With transition-state theory on HSE06-D3(BJ)//r²SCAN+rVV10, we obtain for the reaction O-H* + Ru(EtCp)(NC4H4) → O-Ru(EtCp)* + pyrrole (Ru(EtCp)(NC4H4) = (ethylcyclopentadienyl)(pyrrolyl)ruthenium) on β-Si3N4(0001) with 6.0 OH/nm² and 6.0 NH/nm² (in-plane cell area 1.50 nm², pressure of the gas 10 Pa) (remark: r2SCAN+rVV10 missed its lab check on sticking probabilities; the slab has a lower form) an Arrhenius activation energy at 250 °C, relative to the adsorbed state of 1.30 eV, a log10 k_fwd (k_fwd in s⁻¹, adsorbed reactant) at 250 °C of 0.6, a log10 of the rate constant of the reverse reaction in s⁻¹ at 250 °C of 9.4 and a log10 of the reaction probability at 250 °C of -9.0.
Calculations on the reaction OH* + FC6H4NH2 → C6H5FN* + H2O on amorphous Al2O3 with 7.2 OH per nm² (1.11 nm² cell, gas at 10 Pa) with transition-state theory on r²SCAN+rVV10 (remark: this method missed its lab check on sticking probabilities; one patch of a glass that a learned potential made; the slab has a lower form) yield an Arrhenius activation energy at 250 °C, relative to the adsorbed state of 1.43 eV, a log10 of the prefactor of the reaction from the adsorbed state in s⁻¹ at 250 °C of 12.4, a log10 k_fwd (k_fwd in s⁻¹, adsorbed reactant) at 250 °C of -1.4, a log10 of the rate constant of the reverse reaction in s⁻¹ at 250 °C of 8.7 and a log10 of the reaction probability at 250 °C of -7.2.